Computed values

With r²SCAN+rVV10, we obtain for LaRuGe₃(112) (space group I4mm) a surface energy of 1.43 J m⁻². With GGA-PBE, we obtain for KNi₃Sn₅(0001) (space group P6/mmm) (another cut, no spin) a surface energy of 0.28 J m⁻². Calculations on MgRh₂Ge (space group Pnma) with r²SCAN yield a ΔH_f of -0.55 eV per atom. Calculations on the H₃CO-Si(O)(O)-CH₂-Si-SH dimer configuration at an applied strain of +1% with GGA-PBE yield a strain and steric energy of 1.08 eV per dimer. With r²SCAN, we obtain for Ni₄Ga₅Sb (space group P3m1) a G-modulus of 61 GPa and a tensile modulus of 159 GPa. With HSE (33% exact exchange) defect energies in mass action, we obtain for GaAs grown in a hydrogen ambient (10^−1 bar, 720 °C, anion share 0.4) with Mg at a doping level of 10^17.35 cm⁻³ and given a post-growth anneal at 550 °C (remark: an upper limit) a base-10 logarithm of the compensating charge per cubic centimeter of 12. With r²SCAN+rVV10, we obtain for TaS2Cl2 (space group C2/m) a mean atomic volume of 21.5 Å³ per atom. Calculations on the (201) surface of LaIr (space group P4/mmm) with r²SCAN+rVV10 (remark: perhaps lowered by a distortion) yield a surface energy of 1.15 J m⁻².